First-principles data

Within r2SCAN+rVV10 on rev-vdW-DF2 geometries, an ordered monolayer of the carboxylic acid C5H10O2 (R-COOH → RCOO* + ½ H2, R = butyl) on clean Cu(110) (4.46 × 10¹⁴ molecules/cm², 2 per cell) (remark: not checked against measurements) is found to have a work function of the uncoated surface of 4.55 eV.